an isolated pair of neutral Mg and Cd atoms, lowest electronic state found, positive if the Cd end is positive by scalar-relativistic r2SCAN => dipole at 3 Å internuclear separation -0.10 D
isolated neutral O–Ne diatomic system, lowest-energy electronic solution found, head-on encounter, energy as ECM by scalar-relativistic ωB97M-V (remark: not checked against measurements) => apsis of the collision at 1 eV 1.762 Å, apsis of the collision at 3 eV 1.502 Å, apsis of the collision at 10 eV 1.076 Å, apsis of the collision at 30 eV 0.842 Å, apsis of the collision at 100 eV 0.628 Å, apsis of the collision at 300 eV 0.4513 Å